Simulation summary

HSE06 gives Ir4Ni2Pd3 (space group Immm) a DOS near EF (about ±0.4 eV) of 0.929 states/eV per atom and a ΔE_mix vs. I4/mmm Ir4Ni5 and I4/mmm Ir4Pd5 of 29.18 meV/atom. PBEsol predicts that Ba2IrCu (space group R3m) has a DOS near EF (about ±0.4 eV) of 0.670 states/eV per atom. LDA predicts that a neutral H interstitial in CaPt3B (space group P-6m2) (30-atom cell, from the pure elements) (remark: doubtful: it includes the strain energy of another functional's geometry) has an E_f of 0.12 eV. HSEsol gives the (10-11) facet of Pt2CuIn4 (space group R-3m) (d_slab = 11.0 Å) (remark: doubtful: it includes the strain energy of another functional's geometry) an E_surf of 0.87 J/m². PBEsol gives the (100) facet of MgNiO3 (space group Pnma) (d_slab = 5.1 Å) an ionisation energy of 6.04 eV. PBEsol predicts that BeZn4Te5 (space group I-4) has a calculated bandgap of 1.67 eV. BEEF-vdW gives the (100) facet of In3AsSSe2 (space group Pmn21) (d_slab = 10.3 Å) an E_vac − E_CBM of 4.67 eV. PBEsol+SOC predicts that D022 VAl3 (space group I4/mmm) has a DOS near EF (about ±0.4 eV) of 0.297 states/eV per atom. PBEsol gives a neutral ruthenium-site vacancy in Ru2NiB2 (space group P4/mbm) (40-atom host supercell, chemical potentials taken from the elemental phases) an E_f of 1.67 eV. r²SCAN+SOC predicts that Sr substituting for Bi in rhombohedral Bi (space group R-3m) (1 in 32) has a DOS near EF (about ±0.4 eV) of 0.276 states/eV per atom. r2SCAN gives the (0001) facet of Fe5Co2 (space group R-3m) (d_slab = 11.3 Å) a calculated bandgap of 0.00 eV. PBEsol+DMFT predicts that Nb2Co3Cu (space group R-3m) has a largest lasting magnetic moment of any d shell in the paramagnetic regime of 0.310 μB and a largest instantaneous d-shell moment m_inst of 1.766 μB.